(100)-oriented PtRh2Fe surface (I-4m2, tetragonal), t_film = 5.7 Å by vdW-DF2 -> magnetic moment 1.00 μB/atom
U2Co3Si (P63/mmc) by LDA -> magnetic moment 0.00 μB/atom